DFT results

* Pb2Pd2Sr in P4/nmm, no. 129: DFT (PBEsol) (remark: without LO-TO splitting) highest-frequency Γ mode without LO–TO splitting 164 1/cm
* AlW2Ta in Fm-3m, no. 225: DFT (PBEsol) (remark: without LO-TO splitting) highest-frequency Γ mode without LO–TO splitting 312 1/cm
* LuRbO2 in R-3m, no. 166: DFT (PBEsol) (remark: without LO-TO splitting) highest-frequency Γ mode without LO–TO splitting 485 1/cm
* CdZn3Si4As6Sb2 in P1, no. 1: SevenNet-0 (machine-learned potential) (remark: without LO-TO splitting) highest-frequency Γ mode without LO–TO splitting 333 1/cm
* PdRhMo6 in Pm-3, no. 200: MACE-MPA-0 (machine-learned potential) (remark: without LO-TO splitting) highest-frequency Γ mode without LO–TO splitting 173 1/cm
* In4HgAs4Se in R3m, no. 160: PET-OMat-S+D3(BJ) (machine-learned potential) (remark: without LO-TO splitting) highest-frequency Γ mode without LO–TO splitting 218 1/cm
* B2 MoW: optB88-vdW (remark: without LO-TO splitting) highest-frequency Γ mode without LO–TO splitting 172 1/cm
* ZnRbCsH4 in Cmcm, no. 63: DFT (PBEsol) (remark: without LO-TO splitting) highest-frequency Γ mode without LO–TO splitting 1198 1/cm